Computed values

ωB97M-V//ωB97X-D3(BJ) predicts that the gas-phase MoOCl4···Si(OOH)(OSiH3)3 reactant complex leading to MoO(OOSi(OSiH3)3)Cl3 + HCl (singlet; second reactant: a molecular model of a hydroperoxide; surface modeled: silica) (remark: not checked against measurements) has an enthalpy minus the summed enthalpies of the isolated reactants, all at 298 K of -58.2 kJ/mol. r2SCAN predicts that polar orthorhombic (Pca21) Hf0.5Zr0.5O2 with Ca on 3.12% of the cation sites and compensating vacancies on 1.56% of the O sites (coherently strained (001) film, +1% biaxial, disorder represented by one Zr16Hf15CaO63 quasirandom cell, single ferroelectric domain, 1-axis long, 3-axis parallel to the fluorite-referenced polarization) (remark: not checked against measurements) has an out-of-plane d33,f of a substrate-clamped film of -4.20 pm/V. ωB97M-V//r2SCAN+rVV10 gives SiCl4 adsorbate on a substrate-free MoSe2 monolayer (adsorbed without dissociation, 0.66/nm²) (remark: not checked against measurements) an adsorption energy (negative if bound) of -0.47 eV. r2SCAN+rVV10 gives one HF molecule in non-crystalline SiOCN with 11 atom % H (represented by Si40O40N18C10H14) (at the migration bottleneck of one glass model, centred 2.55 Å from the nearest atom before gas insertion, tightest contact 2.33 Å from guest H to host O) (remark: not checked against measurements; the glass is a bond-switching model; for the intact gas, which may also react with the glass) a bottleneck energy of the easiest permeation path through the glass, relative to the permeant in vacuum of -0.37 eV, a migration energy Em (deepest site to the peak of the lowest-barrier path across the glass) of 0.38 eV and a zero-point vibrational energy correction to the permeation barrier height of 0.03 eV. scalar-relativistic r2SCAN predicts that an isolated Rh⁰–Cd⁰ atom pair (lowest-energy spin-unrestricted solution found) has a number of excess majority-spin electrons at a distance of 0.35 Å of 3, a number of excess majority-spin electrons at a distance of 0.4 Å of 5, a number of excess majority-spin electrons at a distance of 0.45 Å of 5, a number of excess majority-spin electrons at a distance of 0.5 Å of 5, a number of excess majority-spin electrons at a distance of 0.6 Å of 1 and a number of excess majority-spin electrons at a distance of 0.7 Å of 1. LDA predicts that polar orthorhombic (Pca21) ZrO2 with Lu on 6.25% of the cation sites and compensating vacancies on 1.56% of the O sites (coherently strained (111) film, 0% biaxial, disorder represented by one Zr30Lu2O63 quasirandom cell, single ferroelectric domain, 1-axis long, 3-axis parallel to the fluorite-referenced polarization) (remark: not checked against measurements) has an elastic stiffness C44 of 80 GPa, an elastic stiffness C55 of 82 GPa and an elastic stiffness C66 of 116 GPa. ωB97M-V//ωB97X-D3(BJ) gives the gas-phase dissociation C6F6⁺ → C6F5 + F⁺ (parent molecule: hexafluorobenzene) (remark: not checked against measurements) a ΔE of dissociation at 0 K of 13.06 eV. r2SCAN-D4//ωB97X-D3(BJ) gives the gas-phase electron-impact dissociative ionization e + ZrCl(OH) → Zr(OH)⁺ + Cl + 2e (remark: not checked against measurements; a ground state's spin is unsure) a thermodynamic energy threshold E_thr at 0 K of 11.42 eV.